Relaxed structures from a DFT study of the etch step (*NH)2(*O)SiF + HF(g) + NH3(g) → (*NH)2SiF2 + *OH + NH3(g) (HF breaking the Si-O back bond, with NH3 as the proton's relay) on amorphous Si2N2O with 1.7 NH2, 3.4 OH and 3.4 NH per nm²

They can include metastable forms, forms that only their symmetry keeps from distorting, and reference structures, such as a clean host or a free molecule. Many lattices were held, and may come from another functional. Learned potentials proposed many of the starting structures, and made any amorphous part.

A slab (2 F, 27 H, 39 N, 17 O and 35 Si atoms), relaxed in r2SCAN+rVV10 with the first 43 atoms held:
120
Lattice="10.922 0 0 0.0679 10.7905 0 0 0 27.5" pbc="T T F"
H 0.708 9.594 6
H 10.115 7.177 6.79
N 0.896 10.101 6.853
H 7.609 5.787 6.981
H 4.85 7.588 7.139
H 3.106 3.447 7.18
H 0.412 4.178 7.151
H 6.426 8.573 7.28
H 3.903 5.499 7.486
H 7.761 3.693 7.649
O 9.733 1.228 7.785
H 4.053 0.94 7.923
N 7.094 8.241 7.956
Si 10.594 10.637 7.956
N 2.712 3.195 8.079
Si 4.576 6.609 8.206
Si 7.427 6.565 8.23
Si 10.137 7.73 8.165
N 9.49 9.339 8.226
N 7.232 0.273 8.261
Si 1.631 9.395 8.302
H 3.095 9.39 8.338
N 7.762 3.069 8.437
Si 1.142 3.917 8.402
H 6.286 0.528 8.525
Si 8.35 1.501 8.583
N 0.922 7.84 8.628
Si 3.59 1.934 8.909
Si 7.85 9.495 8.861
N 6.018 6.035 9.082
N 8.939 6.819 9.06
N 0.775 10.541 9.269
N 3.588 7.161 9.469
O 0.424 2.97 9.571
N 1.164 5.246 9.554
Si 1.85 6.815 9.665
O 4.874 2.335 9.835
O 2.588 1.441 10.069
Si 8.107 3.356 10.133
N 8.503 1.684 10.305
N 9.365 4.446 10.44
Si 9.002 6.091 10.548
Si 0.161 4.258 10.594
Si 1.455 0.444 10.61
N 7.645 9.657 10.608
Si 6.164 5.468 10.734
N 6.686 3.828 10.959
Si 3.824 7.179 11.191
Si 7.749 0.543 11.254
Si 5.551 2.573 11.297
O 10.335 6.631 11.27
N 2.097 7.273 11.345
O 2.447 10.048 11.294
N 7.53 6.309 11.4
O 4.804 5.907 11.506
N 0.42 1.06 11.873
N 6.247 1.104 11.98
Si 1.803 8.79 12.091
N 0.132 9.128 12.092
O 4.365 8.369 12.167
O 4.568 3.383 12.277
N 0.455 4.029 12.304
Si 7.969 9.207 12.304
Si 10.434 7.645 12.541
N 8.787 10.73 12.526
Si 10.456 10.642 12.668
Si 0.852 2.432 12.854
Si 8.05 6.406 13.031
N 8.837 7.922 12.982
N 2.463 2.193 13.308
N 6.647 9.316 13.406
Si 5.922 0.161 13.468
Si 3.675 3.36 13.606
N 9.037 5.143 13.748
Si 10.834 5.067 13.728
N 0.369 6.743 13.673
Si 3.947 8.94 13.693
N 2.275 8.68 13.756
N 4.323 10.627 13.829
O 3.193 4.788 14.138
O 10.907 2.212 14.25
N 6.929 6.436 14.312
O 10.684 10.558 14.307
Si 3.248 1.114 14.42
O 6.64 0.971 14.713
O 6.781 3.682 14.739
Si 6.437 8.077 14.651
N 4.398 2.375 14.825
Si 1.288 7.669 14.808
Si 7.741 4.977 14.91
N 4.761 8.076 14.931
N 0.73 4.628 15.147
H 4.391 7.134 15.063
Si 0.333 0.955 15.226
Si 6.018 2.356 15.323
H 10.798 9.261 15.28
N 2.001 0.683 15.515
H 0.439 3.782 15.607
Si 2.436 5.049 15.617
O 0.3 8.539 15.781
N 2.192 6.721 15.875
H 8.139 8.632 16.016
O 7.18 8.541 16.065
H 2.245 10.764 16.218
F 4.192 5.337 16.299
H 2.907 7.221 16.381
H 9.525 1.051 16.599
N 8.205 5.008 16.578
O 10.487 1.058 16.653
F 2.413 3.923 16.779
H 9.131 5.392 16.752
N 6.325 2.325 17.019
H 8.137 4.084 17.004
H 5.195 6.054 17.138
H 6.234 7.422 17.345
H 6.336 1.398 17.425
H 6.886 5.896 17.409
H 5.676 2.892 17.556
N 6.03 6.467 17.667
H 5.857 6.45 18.667

A slab (2 F, 27 H, 39 N, 17 O and 35 Si atoms), relaxed in r2SCAN+rVV10 with the first 43 atoms held:
120
Lattice="10.922 0 0 0.0679 10.7905 0 0 0 27.5" pbc="T T F"
H 0.708 9.594 6
H 10.115 7.177 6.79
N 0.896 10.101 6.853
H 7.609 5.787 6.981
H 4.85 7.588 7.139
H 3.106 3.447 7.18
H 0.412 4.178 7.151
H 6.426 8.573 7.28
H 3.903 5.499 7.486
H 7.761 3.693 7.649
O 9.733 1.228 7.785
H 4.053 0.94 7.923
N 7.094 8.241 7.956
Si 10.594 10.637 7.956
N 2.712 3.195 8.079
Si 4.576 6.609 8.206
Si 7.427 6.565 8.23
Si 10.137 7.73 8.165
N 9.49 9.339 8.226
N 7.232 0.273 8.261
Si 1.631 9.395 8.302
H 3.095 9.39 8.338
N 7.762 3.069 8.437
Si 1.142 3.917 8.402
H 6.286 0.528 8.525
Si 8.35 1.501 8.583
N 0.922 7.84 8.628
Si 3.59 1.934 8.909
Si 7.85 9.495 8.861
N 6.018 6.035 9.082
N 8.939 6.819 9.06
N 0.775 10.541 9.269
N 3.588 7.161 9.469
O 0.424 2.97 9.571
N 1.164 5.246 9.554
Si 1.85 6.815 9.665
O 4.874 2.335 9.835
O 2.588 1.441 10.069
Si 8.107 3.356 10.133
N 8.503 1.684 10.305
N 9.365 4.446 10.44
Si 9.002 6.091 10.548
Si 0.161 4.258 10.594
Si 1.459 0.439 10.607
N 7.651 9.668 10.619
Si 6.162 5.468 10.729
N 6.682 3.831 10.962
Si 3.837 7.181 11.18
Si 7.761 0.552 11.271
Si 5.525 2.6 11.315
O 10.334 6.609 11.292
N 2.107 7.257 11.343
O 2.453 10.033 11.269
N 7.525 6.313 11.39
O 4.805 5.906 11.503
N 0.426 1.031 11.876
N 6.271 1.145 12.009
O 4.42 8.384 12.11
Si 1.807 8.778 12.064
N 0.137 9.102 12.083
O 4.535 3.436 12.286
N 0.436 4.01 12.302
Si 7.974 9.209 12.321
N 8.799 10.731 12.548
Si 10.441 7.629 12.566
Si 10.471 10.611 12.688
Si 0.827 2.409 12.859
Si 8.028 6.403 13.02
N 8.836 7.91 12.985
N 2.445 2.231 13.291
N 6.649 9.327 13.426
Si 5.936 0.183 13.472
Si 3.609 3.446 13.622
Si 4.005 8.971 13.626
Si 10.812 5.046 13.686
N 9.03 5.148 13.732
N 0.403 6.716 13.685
N 2.34 8.656 13.701
N 4.327 10.669 13.741
O 10.865 2.11 14.223
Si 3.264 1.142 14.348
O 3.055 4.802 14.265
N 6.894 6.411 14.295
O 10.73 10.447 14.322
N 4.432 2.397 14.737
Si 6.445 8.067 14.676
O 6.632 0.955 14.778
Si 1.453 7.603 14.758
O 6.945 3.645 14.94
N 4.78 8.176 14.917
Si 7.792 5.041 14.954
N 0.594 4.454 15.113
Si 0.361 0.883 15.205
Si 5.998 2.362 15.331
H 4.181 7.472 15.36
H 10.916 9.097 15.407
N 2.047 0.68 15.471
H 10.9 4.009 15.778
Si 2.086 4.957 15.833
N 2.437 6.673 15.829
O 0.561 8.444 15.849
O 7.348 8.396 16.017
H 2.306 10.7 16.105
H 4.901 5.486 16.159
H 7.354 9.329 16.252
H 9.617 0.663 16.617
O 10.532 0.957 16.649
F 3.164 3.955 16.551
N 8.189 5.367 16.598
H 8.705 6.235 16.721
H 2.15 7.018 16.744
N 5.92 2.464 17.069
H 8.657 4.639 17.126
N 5.331 5.297 17.071
H 6.307 5.658 17.104
H 5.399 4.246 17.176
F 1.343 5.06 17.364
H 5.149 1.947 17.477
H 6.761 2.278 17.603
H 4.722 5.686 17.785

A slab (2 F, 27 H, 39 N, 17 O and 35 Si atoms), relaxed in r2SCAN+rVV10 with the first 43 atoms held:
120
Lattice="10.922 0 0 0.0679 10.7905 0 0 0 27.5" pbc="T T F"
H 0.708 9.594 6
H 10.115 7.177 6.79
N 0.896 10.101 6.853
H 7.609 5.787 6.981
H 4.85 7.588 7.139
H 3.106 3.447 7.18
H 0.412 4.178 7.151
H 6.426 8.573 7.28
H 3.903 5.499 7.486
H 7.761 3.693 7.649
O 9.733 1.228 7.785
H 4.053 0.94 7.923
N 7.094 8.241 7.956
Si 10.594 10.637 7.956
N 2.712 3.195 8.079
Si 4.576 6.609 8.206
Si 7.427 6.565 8.23
Si 10.137 7.73 8.165
N 9.49 9.339 8.226
N 7.232 0.273 8.261
Si 1.631 9.395 8.302
H 3.095 9.39 8.338
N 7.762 3.069 8.437
Si 1.142 3.917 8.402
H 6.286 0.528 8.525
Si 8.35 1.501 8.583
N 0.922 7.84 8.628
Si 3.59 1.934 8.909
Si 7.85 9.495 8.861
N 6.018 6.035 9.082
N 8.939 6.819 9.06
N 0.775 10.541 9.269
N 3.588 7.161 9.469
O 0.424 2.97 9.571
N 1.164 5.246 9.554
Si 1.85 6.815 9.665
O 4.874 2.335 9.835
O 2.588 1.441 10.069
Si 8.107 3.356 10.133
N 8.503 1.684 10.305
N 9.365 4.446 10.44
Si 9.002 6.091 10.548
Si 0.161 4.258 10.594
Si 1.466 0.432 10.614
N 7.654 9.661 10.609
Si 6.157 5.457 10.719
N 6.689 3.825 10.954
Si 3.827 7.162 11.196
Si 7.768 0.539 11.255
Si 5.568 2.558 11.288
O 10.331 6.622 11.288
O 2.445 10.019 11.288
N 7.51 6.321 11.362
N 2.095 7.245 11.35
O 4.793 5.878 11.489
N 0.473 1.047 11.916
N 6.267 1.1 11.966
Si 1.804 8.76 12.089
N 0.138 9.11 12.117
O 4.37 8.355 12.167
O 4.591 3.315 12.292
N 0.413 4.03 12.336
Si 7.955 9.218 12.312
N 8.804 10.731 12.531
Si 10.404 7.642 12.56
Si 10.472 10.629 12.695
Si 0.874 2.444 12.883
Si 7.97 6.426 13
N 8.804 7.92 12.966
Si 5.9 0.172 13.438
N 2.474 2.333 13.407
N 6.615 9.332 13.395
Si 3.766 3.429 13.664
Si 10.687 5.075 13.699
N 8.933 5.157 13.69
N 0.324 6.72 13.708
Si 3.961 8.968 13.684
N 2.299 8.623 13.751
N 4.287 10.682 13.764
O 3.523 4.966 14.068
O 10.921 2.161 14.265
N 6.836 6.458 14.261
O 10.688 10.513 14.334
Si 3.268 1.174 14.441
O 6.614 0.942 14.709
Si 6.435 8.1 14.677
O 6.862 3.666 14.816
Si 1.313 7.634 14.787
N 4.437 2.412 14.896
Si 7.682 5.066 14.938
H 3.941 5.236 14.918
N 4.763 8.204 14.978
Si 0.351 0.903 15.246
N 0.302 4.544 15.236
H 4.33 7.353 15.33
Si 6.082 2.342 15.372
H 0.071 3.574 15.412
H 10.797 9.19 15.377
N 2.027 0.665 15.51
O 0.42 8.524 15.829
N 2.097 6.609 15.936
O 7.388 8.459 15.965
H 7.517 9.401 16.116
H 2.291 10.694 16.152
Si 1.289 5.196 16.426
N 8.058 5.326 16.579
H 9.567 1.087 16.675
O 10.53 1.055 16.678
N 4.837 5.373 16.692
H 2.3 7.187 16.75
H 8.407 6.255 16.793
F 2.3 4.071 16.93
H 5.837 5.391 16.896
N 6.474 2.253 17.032
H 4.476 4.462 16.962
H 8.629 4.639 17.057
H 4.403 6.037 17.326
H 6.062 1.533 17.608
H 6.545 3.115 17.555
F 0.471 5.494 17.764

A slab (2 F, 27 H, 39 N, 17 O and 35 Si atoms), relaxed in r2SCAN+rVV10 with the first 43 atoms held:
120
Lattice="10.922 0 0 0.0679 10.7905 0 0 0 27.5" pbc="T T F"
H 0.708 9.594 6
H 10.115 7.177 6.79
N 0.896 10.101 6.853
H 7.609 5.787 6.981
H 4.85 7.588 7.139
H 3.106 3.447 7.18
H 0.412 4.178 7.151
H 6.426 8.573 7.28
H 3.903 5.499 7.486
H 7.761 3.693 7.649
O 9.733 1.228 7.785
H 4.053 0.94 7.923
N 7.094 8.241 7.956
Si 10.594 10.637 7.956
N 2.712 3.195 8.079
Si 4.576 6.609 8.206
Si 7.427 6.565 8.23
Si 10.137 7.73 8.165
N 9.49 9.339 8.226
N 7.232 0.273 8.261
Si 1.631 9.395 8.302
H 3.095 9.39 8.338
N 7.762 3.069 8.437
Si 1.142 3.917 8.402
H 6.286 0.528 8.525
Si 8.35 1.501 8.583
N 0.922 7.84 8.628
Si 3.59 1.934 8.909
Si 7.85 9.495 8.861
N 6.018 6.035 9.082
N 8.939 6.819 9.06
N 0.775 10.541 9.269
N 3.588 7.161 9.469
O 0.424 2.97 9.571
N 1.164 5.246 9.554
Si 1.85 6.815 9.665
O 4.874 2.335 9.835
O 2.588 1.441 10.069
Si 8.107 3.356 10.133
N 8.503 1.684 10.305
N 9.365 4.446 10.44
Si 9.002 6.091 10.548
Si 0.161 4.258 10.594
Si 1.46 0.437 10.607
N 7.649 9.661 10.611
Si 6.165 5.468 10.731
N 6.687 3.83 10.956
Si 3.834 7.174 11.189
Si 7.756 0.544 11.259
Si 5.556 2.574 11.297
O 10.339 6.613 11.283
N 2.103 7.257 11.348
O 2.457 10.037 11.274
N 7.524 6.32 11.39
O 4.8 5.894 11.501
N 0.429 1.038 11.879
N 6.259 1.115 11.982
Si 1.815 8.781 12.072
N 0.144 9.11 12.083
O 4.386 8.363 12.155
O 4.563 3.386 12.273
N 0.432 4.016 12.314
Si 7.958 9.21 12.315
Si 10.433 7.639 12.547
N 8.796 10.729 12.533
Si 10.462 10.615 12.675
Si 0.839 2.413 12.855
Si 8.017 6.421 13.03
N 8.838 7.925 12.978
N 2.449 2.216 13.323
N 6.634 9.323 13.411
Si 5.925 0.175 13.472
Si 3.683 3.356 13.608
Si 10.744 5.066 13.687
N 8.994 5.152 13.717
N 0.372 6.729 13.691
N 2.31 8.668 13.727
Si 3.987 8.957 13.68
N 4.313 10.658 13.775
O 10.895 2.154 14.248
O 3.175 4.79 14.156
N 6.913 6.457 14.311
O 10.71 10.484 14.313
Si 3.254 1.12 14.416
O 6.62 0.986 14.722
O 6.76 3.702 14.695
Si 6.444 8.091 14.703
N 4.393 2.385 14.829
Si 1.368 7.661 14.773
Si 7.71 4.997 14.937
N 4.778 8.178 14.971
N 0.578 4.562 15.147
Si 0.336 0.897 15.225
Si 6.025 2.387 15.331
H 4.292 7.375 15.37
H 10.886 9.193 15.401
N 2.011 0.672 15.513
H 0.321 3.648 15.489
Si 2.207 5.009 15.465
N 2.321 6.665 15.792
O 0.459 8.487 15.855
H 8.229 8.522 15.975
O 7.269 8.573 16.048
H 2.279 10.766 16.222
N 8.35 4.984 16.52
H 9.537 1.029 16.62
H 9.352 5.131 16.576
O 10.5 1.006 16.653
F 2.637 4.137 16.713
F 5.243 5.224 16.76
H 2.221 6.921 16.768
N 6.352 2.398 17.012
H 8.077 4.169 17.064
H 5.681 5.891 17.41
H 6.211 1.524 17.502
H 5.858 3.144 17.494
H 6.519 7.711 17.833
H 7.407 6.364 18.039
N 6.492 6.773 18.226
H 6.326 6.817 19.223

A slab (2 F, 27 H, 39 N, 17 O and 35 Si atoms), relaxed in r2SCAN+rVV10 with the first 43 atoms held:
120
Lattice="10.922 0 0 0.0679 10.7905 0 0 0 27.5" pbc="T T F"
H 0.708 9.594 6
H 10.115 7.177 6.79
N 0.896 10.101 6.853
H 7.609 5.787 6.981
H 4.85 7.588 7.139
H 3.106 3.447 7.18
H 0.412 4.178 7.151
H 6.426 8.573 7.28
H 3.903 5.499 7.486
H 7.761 3.693 7.649
O 9.733 1.228 7.785
H 4.053 0.94 7.923
N 7.094 8.241 7.956
Si 10.594 10.637 7.956
N 2.712 3.195 8.079
Si 4.576 6.609 8.206
Si 7.427 6.565 8.23
Si 10.137 7.73 8.165
N 9.49 9.339 8.226
N 7.232 0.273 8.261
Si 1.631 9.395 8.302
H 3.095 9.39 8.338
N 7.762 3.069 8.437
Si 1.142 3.917 8.402
H 6.286 0.528 8.525
Si 8.35 1.501 8.583
N 0.922 7.84 8.628
Si 3.59 1.934 8.909
Si 7.85 9.495 8.861
N 6.018 6.035 9.082
N 8.939 6.819 9.06
N 0.775 10.541 9.269
N 3.588 7.161 9.469
O 0.424 2.97 9.571
N 1.164 5.246 9.554
Si 1.85 6.815 9.665
O 4.874 2.335 9.835
O 2.588 1.441 10.069
Si 8.107 3.356 10.133
N 8.503 1.684 10.305
N 9.365 4.446 10.44
Si 9.002 6.091 10.548
Si 0.161 4.258 10.594
Si 1.459 0.439 10.606
N 7.652 9.659 10.61
Si 6.162 5.466 10.729
N 6.686 3.828 10.955
Si 3.831 7.174 11.187
Si 7.764 0.539 11.256
Si 5.561 2.57 11.294
O 10.339 6.605 11.29
N 2.1 7.254 11.347
O 2.452 10.03 11.259
N 7.522 6.309 11.391
O 4.796 5.892 11.5
N 0.442 1.042 11.889
N 6.266 1.112 11.974
O 4.385 8.372 12.137
Si 1.803 8.782 12.063
N 0.131 9.11 12.068
O 4.59 3.377 12.298
N 0.431 4.018 12.318
Si 7.962 9.207 12.316
Si 10.427 7.64 12.549
N 8.798 10.727 12.533
Si 10.467 10.617 12.678
Si 0.849 2.418 12.871
Si 8.01 6.411 13.031
N 8.828 7.912 12.972
Si 5.917 0.166 13.446
N 2.462 2.237 13.351
N 6.63 9.318 13.403
Si 3.711 3.355 13.632
N 8.993 5.145 13.739
Si 10.752 5.074 13.695
N 0.369 6.74 13.699
N 2.296 8.693 13.715
Si 3.972 8.976 13.651
N 4.305 10.677 13.74
O 3.24 4.8 14.188
O 10.912 2.149 14.264
N 6.889 6.442 14.308
O 10.717 10.478 14.306
Si 3.26 1.123 14.428
O 6.623 0.948 14.715
Si 6.441 8.089 14.697
Si 1.357 7.694 14.78
N 4.424 2.381 14.857
O 6.826 3.689 14.856
N 4.776 8.211 14.931
Si 7.732 5.04 14.976
N 0.618 4.558 15.133
Si 0.346 0.875 15.231
Si 6.058 2.336 15.372
N 2.025 0.661 15.521
H 0.362 3.651 15.494
Si 2.217 5.055 15.457
H 4.224 7.551 15.472
H 10.747 9.105 15.488
N 2.334 6.701 15.765
O 0.461 8.493 15.883
O 7.366 8.429 16.007
H 2.292 10.747 16.226
H 4.99 5.582 16.339
H 7.272 9.322 16.352
H 9.549 0.998 16.641
N 8.176 5.217 16.61
O 10.512 0.993 16.658
F 2.724 4.222 16.716
H 2.445 7.032 16.726
H 8.791 5.993 16.828
N 6.42 2.228 17.039
H 8.474 4.384 17.103
N 5.139 5.782 17.326
H 6.151 5.802 17.458
H 6.068 1.436 17.56
H 6.319 3.065 17.597
H 4.751 4.992 17.833
H 4.343 6.999 17.781
F 3.71 7.732 18.044

A slab (2 F, 27 H, 39 N, 17 O and 35 Si atoms), relaxed in r2SCAN+rVV10 with the first 43 atoms held:
120
Lattice="10.922 0 0 0.0679 10.7905 0 0 0 27.5" pbc="T T F"
H 0.708 9.594 6
H 10.115 7.177 6.79
N 0.896 10.101 6.853
H 7.609 5.787 6.981
H 4.85 7.588 7.139
H 3.106 3.447 7.18
H 0.412 4.178 7.151
H 6.426 8.573 7.28
H 3.903 5.499 7.486
H 7.761 3.693 7.649
O 9.733 1.228 7.785
H 4.053 0.94 7.923
N 7.094 8.241 7.956
Si 10.594 10.637 7.956
N 2.712 3.195 8.079
Si 4.576 6.609 8.206
Si 7.427 6.565 8.23
Si 10.137 7.73 8.165
N 9.49 9.339 8.226
N 7.232 0.273 8.261
Si 1.631 9.395 8.302
H 3.095 9.39 8.338
N 7.762 3.069 8.437
Si 1.142 3.917 8.402
H 6.286 0.528 8.525
Si 8.35 1.501 8.583
N 0.922 7.84 8.628
Si 3.59 1.934 8.909
Si 7.85 9.495 8.861
N 6.018 6.035 9.082
N 8.939 6.819 9.06
N 0.775 10.541 9.269
N 3.588 7.161 9.469
O 0.424 2.97 9.571
N 1.164 5.246 9.554
Si 1.85 6.815 9.665
O 4.874 2.335 9.835
O 2.588 1.441 10.069
Si 8.107 3.356 10.133
N 8.503 1.684 10.305
N 9.365 4.446 10.44
Si 9.002 6.091 10.548
Si 0.161 4.258 10.594
Si 1.46 0.438 10.606
N 7.655 9.652 10.608
Si 6.163 5.467 10.731
N 6.687 3.829 10.956
Si 3.832 7.176 11.188
Si 7.762 0.535 11.252
Si 5.562 2.568 11.294
O 10.338 6.612 11.284
N 2.101 7.257 11.347
O 2.454 10.032 11.262
N 7.524 6.312 11.396
O 4.797 5.892 11.501
N 0.442 1.041 11.888
N 6.259 1.101 11.957
O 4.383 8.372 12.144
Si 1.81 8.784 12.069
N 0.138 9.11 12.085
O 4.595 3.372 12.305
N 0.434 4.017 12.316
Si 7.963 9.203 12.315
N 8.799 10.724 12.528
Si 10.433 7.636 12.551
Si 10.466 10.62 12.678
Si 0.854 2.417 12.867
Si 8.011 6.412 13.038
N 8.836 7.914 12.985
N 2.464 2.228 13.349
Si 5.924 0.167 13.443
N 6.633 9.316 13.402
Si 3.711 3.351 13.637
N 8.993 5.143 13.743
Si 10.753 5.064 13.695
N 0.377 6.725 13.69
N 2.301 8.69 13.721
Si 3.979 8.972 13.664
N 4.313 10.673 13.756
O 3.232 4.795 14.189
O 10.906 2.161 14.255
N 6.905 6.454 14.323
O 10.707 10.499 14.315
Si 3.26 1.12 14.437
O 6.65 0.986 14.666
Si 6.443 8.106 14.717
Si 1.357 7.682 14.775
N 4.414 2.38 14.871
O 6.764 3.721 14.851
N 4.777 8.2 14.945
Si 7.728 5.029 14.977
N 0.614 4.557 15.139
Si 0.34 0.903 15.236
Si 6.054 2.334 15.362
H 10.848 9.203 15.373
N 2.015 0.673 15.527
H 0.337 3.668 15.528
Si 2.215 5.049 15.462
H 4.231 7.51 15.451
N 2.321 6.696 15.772
O 0.413 8.494 15.83
H 8.213 8.537 16.018
O 7.252 8.553 16.068
H 2.283 10.788 16.26
H 4.999 5.537 16.41
H 9.542 1.013 16.65
N 8.212 5.125 16.603
O 10.505 1.021 16.662
F 2.731 4.223 16.721
H 2.458 7.03 16.73
H 8.979 5.736 16.852
N 6.441 2.163 17.018
H 8.277 4.249 17.108
H 6.33 1.236 17.408
N 5.159 5.793 17.382
H 6.168 5.891 17.49
H 6.1 2.846 17.68
H 4.276 6.952 17.833
H 4.846 5.003 17.936
F 3.583 7.624 18.106

A slab (2 F, 27 H, 39 N, 17 O and 35 Si atoms), relaxed in r2SCAN+rVV10 with the first 43 atoms held:
120
Lattice="10.922 0 0 0.0679 10.7905 0 0 0 27.5" pbc="T T F"
H 0.708 9.594 6
H 10.115 7.177 6.79
N 0.896 10.101 6.853
H 7.609 5.787 6.981
H 4.85 7.588 7.139
H 3.106 3.447 7.18
H 0.412 4.178 7.151
H 6.426 8.573 7.28
H 3.903 5.499 7.486
H 7.761 3.693 7.649
O 9.733 1.228 7.785
H 4.053 0.94 7.923
N 7.094 8.241 7.956
Si 10.594 10.637 7.956
N 2.712 3.195 8.079
Si 4.576 6.609 8.206
Si 7.427 6.565 8.23
Si 10.137 7.73 8.165
N 9.49 9.339 8.226
N 7.232 0.273 8.261
Si 1.631 9.395 8.302
H 3.095 9.39 8.338
N 7.762 3.069 8.437
Si 1.142 3.917 8.402
H 6.286 0.528 8.525
Si 8.35 1.501 8.583
N 0.922 7.84 8.628
Si 3.59 1.934 8.909
Si 7.85 9.495 8.861
N 6.018 6.035 9.082
N 8.939 6.819 9.06
N 0.775 10.541 9.269
N 3.588 7.161 9.469
O 0.424 2.97 9.571
N 1.164 5.246 9.554
Si 1.85 6.815 9.665
O 4.874 2.335 9.835
O 2.588 1.441 10.069
Si 8.107 3.356 10.133
N 8.503 1.684 10.305
N 9.365 4.446 10.44
Si 9.002 6.091 10.548
Si 0.161 4.258 10.594
Si 1.459 0.439 10.607
N 7.654 9.654 10.607
Si 6.164 5.468 10.732
N 6.687 3.83 10.956
Si 3.83 7.174 11.19
Si 7.761 0.538 11.253
Si 5.561 2.57 11.291
O 10.334 6.611 11.291
N 2.099 7.257 11.348
O 2.451 10.033 11.268
N 7.527 6.313 11.396
O 4.798 5.893 11.501
N 0.43 1.04 11.883
N 6.259 1.106 11.963
Si 1.808 8.783 12.073
N 0.136 9.108 12.087
O 4.38 8.365 12.153
O 4.578 3.373 12.282
N 0.423 4.018 12.319
Si 7.964 9.204 12.31
N 8.796 10.725 12.53
Si 10.434 7.634 12.559
Si 10.462 10.618 12.677
Si 0.839 2.417 12.862
Si 8.015 6.414 13.037
N 8.835 7.918 12.99
N 2.451 2.217 13.328
Si 5.92 0.171 13.445
N 6.63 9.322 13.392
Si 3.69 3.35 13.61
Si 10.75 5.063 13.711
N 0.376 6.725 13.7
N 2.297 8.687 13.726
Si 3.972 8.968 13.672
N 8.986 5.151 13.767
N 4.311 10.666 13.76
O 3.207 4.793 14.144
O 10.896 2.161 14.253
N 6.887 6.462 14.303
O 10.699 10.498 14.315
Si 3.249 1.118 14.42
O 6.637 0.982 14.683
Si 6.434 8.108 14.686
N 4.396 2.379 14.84
O 6.745 3.711 14.787
Si 1.364 7.674 14.79
Si 7.683 5.029 14.967
N 4.774 8.201 14.962
N 0.622 4.556 15.148
Si 0.335 0.904 15.232
Si 6.027 2.348 15.34
H 4.255 7.43 15.382
H 10.866 9.205 15.372
N 2.01 0.67 15.517
Si 2.236 5.042 15.454
H 0.342 3.677 15.555
N 2.341 6.687 15.766
O 0.424 8.498 15.84
H 8.23 8.632 15.916
O 7.274 8.58 16.026
H 2.278 10.768 16.234
H 9.539 1.035 16.635
N 8.09 5.104 16.617
O 10.502 1.019 16.66
F 2.768 4.2 16.689
H 2.556 6.99 16.723
H 8.872 5.68 16.901
N 6.372 2.241 17.015
H 8.106 4.213 17.102
H 6.293 1.314 17.414
H 5.897 2.897 17.623
H 6.403 6.262 17.833
H 6.397 7.875 17.776
H 4.504 7.188 18.21
F 3.488 7.313 18.223
N 5.971 7.083 18.257
H 6.267 7.111 19.227

A slab (2 F, 24 H, 38 N, 17 O and 35 Si atoms), relaxed in r2SCAN+rVV10 with the first 43 atoms held:
116
Lattice="10.922 0 0 0.0679 10.7905 0 0 0 27.5" pbc="T T F"
H 0.708 9.594 6
H 10.115 7.177 6.79
N 0.896 10.101 6.853
H 7.609 5.787 6.981
H 4.85 7.588 7.139
H 3.106 3.447 7.18
H 0.412 4.178 7.151
H 6.426 8.573 7.28
H 3.903 5.499 7.486
H 7.761 3.693 7.649
O 9.733 1.228 7.785
H 4.053 0.94 7.923
N 7.094 8.241 7.956
Si 10.594 10.637 7.956
N 2.712 3.195 8.079
Si 4.576 6.609 8.206
Si 7.427 6.565 8.23
Si 10.137 7.73 8.165
N 9.49 9.339 8.226
N 7.232 0.273 8.261
Si 1.631 9.395 8.302
H 3.095 9.39 8.338
N 7.762 3.069 8.437
Si 1.142 3.917 8.402
H 6.286 0.528 8.525
Si 8.35 1.501 8.583
N 0.922 7.84 8.628
Si 3.59 1.934 8.909
Si 7.85 9.495 8.861
N 6.018 6.035 9.082
N 8.939 6.819 9.06
N 0.775 10.541 9.269
N 3.588 7.161 9.469
O 0.424 2.97 9.571
N 1.164 5.246 9.554
Si 1.85 6.815 9.665
O 4.874 2.335 9.835
O 2.588 1.441 10.069
Si 8.107 3.356 10.133
N 8.503 1.684 10.305
N 9.365 4.446 10.44
Si 9.002 6.091 10.548
Si 0.161 4.258 10.594
Si 1.458 0.441 10.613
N 7.652 9.654 10.613
Si 6.162 5.461 10.725
N 6.687 3.826 10.953
Si 3.831 7.205 11.18
Si 7.767 0.532 11.252
Si 5.579 2.544 11.281
O 10.331 6.62 11.289
N 2.103 7.261 11.347
O 2.442 10.032 11.285
N 7.516 6.313 11.373
O 4.798 5.911 11.512
N 0.448 1.051 11.901
N 6.269 1.091 11.959
Si 1.797 8.776 12.085
N 0.129 9.111 12.099
O 4.382 8.388 12.152
O 4.598 3.309 12.273
N 0.407 4.033 12.334
Si 7.949 9.22 12.334
N 8.8 10.732 12.532
Si 10.404 7.644 12.56
Si 10.465 10.628 12.688
Si 0.84 2.439 12.881
Si 7.975 6.42 13.018
N 8.805 7.916 12.974
N 2.444 2.309 13.379
H 4.068 5.536 13.443
N 6.624 9.349 13.436
Si 5.916 0.198 13.466
Si 3.722 3.407 13.611
Si 10.718 5.082 13.712
N 8.953 5.166 13.733
N 0.345 6.731 13.702
N 2.302 8.652 13.737
Si 3.967 8.997 13.677
N 4.297 10.704 13.781
O 3.428 4.97 13.9
O 10.893 2.167 14.266
N 6.827 6.451 14.261
O 10.706 10.504 14.317
Si 3.248 1.181 14.447
O 6.623 1.038 14.687
Si 6.435 8.102 14.711
Si 1.336 7.653 14.782
N 4.388 2.443 14.87
O 6.737 3.762 14.904
N 4.753 8.191 14.95
Si 7.697 5.07 14.974
Si 0.331 0.903 15.243
N 0.399 4.566 15.235
H 4.266 7.386 15.336
Si 6.011 2.379 15.396
H 10.776 9.163 15.407
N 2.009 0.69 15.52
H 0.082 3.635 15.483
O 0.424 8.506 15.838
N 2.198 6.654 15.889
O 7.329 8.505 16.016
H 2.279 10.77 16.216
Si 1.523 5.166 16.346
H 7.732 7.757 16.477
N 8.253 5.32 16.559
H 9.547 0.914 16.675
O 10.505 1.012 16.671
F 2.63 4.079 16.674
H 9.227 5.567 16.689
H 2.398 7.208 16.721
N 6.314 2.195 17.065
H 7.965 4.665 17.274
H 6.326 1.248 17.419
H 5.813 2.789 17.712
F 0.806 5.336 17.763
